DFT results

compound & symmetry & system & functional & remark & result \\
\hline
Ga2Al2SnO8 & C2/m, monoclinic & uniaxially strained by +3% along [001] & GGA-PBE & doubtful & direction-averaged hole mass mh (harmonic mean) 2.786 m_0 \\
MnNi2Cu & Cmmm, orthorhombic & uniaxially strained by +0.5% along [100] & DFT-LDA & - & calculated band gap 0.00 eV \\